* lead selenide PbSe2 (I4/mcm), under an applied pressure of 1.5 GPa: DFT (PBEsol) lowest q = 0 optical phonon frequency ν_opt (minus sign if imaginary) -48.83 cm⁻¹
* Ba2FeO3 (Immm): r2SCAN+rVV10 cell volume per atom 17 Å3/atom
* Ru2Co2PtNi intermetallic (P4/mmm): HSEsol lowest q = 0 optical phonon frequency ν_opt (minus sign if imaginary) 103.6 cm⁻¹
* Ti2PtAu intermetallic (P4/mmm): MACE-MPA-0 (machine-learned potential) lowest q = 0 optical phonon frequency ν_opt (minus sign if imaginary) 56.70 cm⁻¹